TlPuO3 in Fd-3m, cubic was studied in DFT-r2SCAN, where its Pu-projected spin moment magnitude from a calculation with spin-orbit coupling equals 2.69 μB and its total spin moment M_spin with spin–orbit coupling (SOC) equals 2.85 μB per formula unit. LiPu4F10 in P-1, triclinic was studied in r2SCAN+U, where its Pu-projected spin moment magnitude from a calculation with spin-orbit coupling equals 4.82 μB and its total spin moment M_spin with spin–orbit coupling (SOC) equals 22.46 μB per formula unit. Within r2SCAN+rVV10, U2HfSe6 in C2/m is found to have a U-projected spin moment magnitude from a calculation with spin-orbit coupling of 1.85 μB and a total spin moment M_spin with spin–orbit coupling (SOC) of 3.79 μB per formula unit. Within DFT-r2SCAN, UMo6S8 in R-3 is found to have a U-projected spin moment magnitude from a calculation with spin-orbit coupling of 2.23 μB and a total spin moment M_spin with spin–orbit coupling (SOC) of 2.05 μB per formula unit. Within DFT-r2SCAN, GdWB4 in Pbam, orthorhombic is found to have a Gd-projected spin moment magnitude from a calculation with spin-orbit coupling of 6.93 μB and a total spin moment M_spin with spin–orbit coupling (SOC) of 6.97 μB per formula unit. Cs3Ac2PaTe6 in C2/m was studied in r2SCAN+rVV10, where its Pa-projected spin moment magnitude from a calculation with spin-orbit coupling equals 1.37 μB. Within DFT-r2SCAN, HfZr2Co2Pd2As4 in Pm, monoclinic is found to have a Co-projected spin moment magnitude from a calculation with spin-orbit coupling of 0.82 μB. Within r2SCAN+rVV10, K2UNpS4 in P2/m is found to have a U-projected spin moment magnitude from a calculation with spin-orbit coupling of 2.37 μB and a Np-projected spin moment magnitude from a calculation with spin-orbit coupling of 3.54 μB.